First-principles data

formula & symmetry & system & theory & remark & formation energy [eV] \\
\hline
MgFeO$_2$ & R$\bar{3}$m, rhombohedral & Fe$_{Mg}$ (q = 0) center, 28-atom supercell, elemental reference states & DFT-PBE & - & 3.54 \\
hexagonal ZnS & - & Vac$_{S}$ (q = 0) center, in the zinc-rich limit, using a cell of 36 atoms & r²SCAN+rVV10 & doubtful: it includes the strain energy of another functional's geometry & 2.17 \\
InGaP2 & Pmn21 & neutral P vacancy (next to 1 Ga and 3 In), under -2.25% of biaxial strain in the (001) plane, 32-atom cell, from the pure elements & DFT (LDA) & doubtful: it includes the strain energy of another functional's geometry & 2.52 \\
Nb$_2$W$_3$Mo$_2$ & R3m, rhombohedral & W$_{Mo}$ (q = 0) center (next to 4 Nb and 4 W), 28-atom supercell, elemental reference states & DFT-r2SCAN & doubtful: it includes the strain energy of another functional's geometry & 0.11 \\
ScAlN$_2$ & C2/m, monoclinic & Vac$_{Sc}$ (q = 0) center, 32-atom supercell, elemental reference states & DFT-PBEsol & - & 8.99 \\
ordered In0.5Ga0.5AlO3 & R3, rhombohedral & neutral missing aluminum atom (VAl) (site 1 of 2), 40-atom supercell, referenced to the pure elements & DFT-r2SCAN & - & 12.35 \\
Bi4Se3Te3 & Cm & neutral Te vacancy (site 1 of 3), 30-atom cell, from the pure elements & r²SCAN+D3(BJ) & - & 1.80 \\
ScVSi2S2 & P4mm & neutral V vacancy, 24-atom cell, from the pure elements & MACE-MPA-0 (machine-learned potential) & - & 1.29 \\